First-principles data

According to r2SCAN-D4//ωB97X-D3(BJ), gaseous MoCp(CO)2⁺ (triplet, cation of: dicarbonyl(cyclopentadienyl)molybdenum) (remark: a ground state's spin is unsure) has an electronic energy difference E(quintet) − E(triplet) of 0.58 eV.

According to r2SCAN+rVV10, the reaction [C5H7O2]* + MoCp2H2 → H* + [C5H7O2]MoH(C5H5)2 (MoCp2H2 = bis(cyclopentadienyl)dihydridomolybdenum) at a full inhibitor layer of acetylacetone (enol) (bound by Hacac + OH* → C5H7O2* + H2O; 3.6 per nm²) on amorphous Al₂O₃ with 7.2 OH/nm² (A = 1.11 nm² per cell) (remark: not checked against measurements; from a constrained structure, not a true saddle; one patch of a glass that a learned potential made; the slab has a lower form) has a transition-state energy relative to the separated reactants of 8.14 eV and an activation energy from the adsorbed state of 8.78 eV.